DFT results

Crystal & Space group & System & experimental value & Functional & Remark & Formation enthalpy [eV/atom] \\
\hline
Al$_2$SeSCl$_2$ & P$\bar{1}$, #2 & - & - & BEEF-vdW & - & -1.33 \\
VRu$_2$Ga & Fm$\bar{3}$m, #225 & - & - & PET-OMat-S (machine-learned potential) & - & -0.43 \\
ordered NbW$_{0.5}$Mo$_{0.5}$C$_2$ & Cm, #8 & - & - & r2SCAN+SOC & - & -0.22 \\
ZrCr$_2$Mn & F$\bar{4}$3m, #216 & - & - & BEEF-vdW & - & 0.16 \\
Hg2Al & P63mc & - & - & rMS-RPBEl & - & 0.07 \\
CaWO4 & I41/a & - & formation enthalpy -1645.2 kJ/mol (scheelite, 298.15 K) & LAK & doubtful: it includes the strain energy of another functional's geometry & -2.97 \\
AuAg & Fd$\bar{3}$m, #227 & - & Ag0.5Au0.5 (alloy, Fm-3m): formation enthalpy -0.95 kcal/mol (solid solution) & DFT (PBEsol) & - & -0.04 \\
ordered Al$_{1.5}$Ga$_{0.5}$NAs & Amm2, #38 & - & - & DFT (PBEsol) & - & -0.48 \\
ordered Zn$_{0.5}$Hg$_{0.5}$PbS$_2$ & P$\bar{4}$2m, #111 & - & - & rSCAN & doubtful: it includes the strain energy of another functional's geometry & -0.47 \\
ordered In$_{0.4}$Ga$_{0.4}$Al$_{0.2}$As & Imm2, #44 & - & - & DFT (PBEsol) & - & -0.28 \\
Li$_2$BiIO$_6$ & Fm$\bar{3}$m, #225 & - & - & r2SCAN+D4 & doubtful: it includes the strain energy of another functional's geometry & -1.08 \\
ScRh$_2$Ni & P4/mmm, #123 & - & - & DFT (PBEsol) & - & -0.53 \\
InAl$_4$GaN$_6$ & Cm, #8 & - & - & DFT (PBEsol) & - & -1.06 \\
YMgB$_4$ & P6/mmm, #191 & 2 + 2 superlattice & - & DFT (r2SCAN) & - & -0.37 \\
ordered NaBr$_{0.75}$Cl$_{0.25}$ & Pm$\bar{3}$m, #221 & - & - & PET-MAD-S 1.6 (machine-learned potential) & - & -1.95 \\
ZrMoC$_2$ & R3m, #160 & - & - & SevenNet-0 (machine-learned potential) & - & -0.30 \\